DFT results

Task: estimate the SCAN result for InS (space group No. 186) (remark: doubtful).
Answer: density of states within about 0.2 eV of the Fermi level 0.482 states/eV per atom and mean Fermi velocity 5.406 10⁵ m/s

Task: estimate the GGA-PBEsol result for CaHfLi2Sn4 (space group P4/mmm).
Answer: formation energy -0.44 eV/atom